Computed values

Ga4Ag (P-6m2, No. 187)
functional: DFT (PBE)
remark: doubtful: it includes the strain energy of another functional's geometry
formation energy per atom: 0.0 eV atom⁻¹

Hf3Zr3N4O6 (Cm)
functional: MACE-MPA-0 (machine-learned potential)
formation energy per atom: -2.8 eV atom⁻¹

B2 GaCo
functional: WC
formation energy per atom: -0.3 eV atom⁻¹
lab value: formation enthalpy -71 kJ/mol (B2)

ordered In0.75Al0.125Ga0.125Te (Amm2, No. 38)
functional: DFT (PBE)
formation energy per atom: -0.3 eV atom⁻¹

Ta2Cr2TiC5 (I4/mmm)
functional: r2SCAN meta-GGA
formation energy per atom: -0.5 eV atom⁻¹

Hf3IrSi4 (Pm)
functional: DFT (PBE)
remark: doubtful: it includes the strain energy of another functional's geometry
formation energy per atom: -0.6 eV atom⁻¹

SrFe2As4 (Fddd)
functional: DFT (PBE)
formation energy per atom: -0.3 eV atom⁻¹

ordered Ge0.25Sn0.75O, 2D sheet
functional: PW91
formation energy per atom: -1.3 eV atom⁻¹

ordered Hf0.25Zr0.5Ti0.25N (Cm, No. 8)
functional: DFT-LDA
remark: doubtful: it includes the strain energy of another functional's geometry
formation energy per atom: -2.1 eV atom⁻¹

BAl3Sb2As2 (Amm2, No. 38)
functional: MACE-MPA-0 (machine-learned potential)
formation energy per atom: 0.0 eV atom⁻¹

SnRuSr2O6 (P4/mcc, No. 124)
functional: DFT (PBEsol)
formation energy per atom: -2.1 eV atom⁻¹

paraelectric LiNbO3 (R-3c)
functional: DFT (PBEsol)
remark: doubtful: it includes the strain energy of another functional's geometry
formation energy per atom: -2.6 eV atom⁻¹
lab value: LiNbO3 (hexagonal, R3c): formation enthalpy -1365.2 kJ/mol (298 K)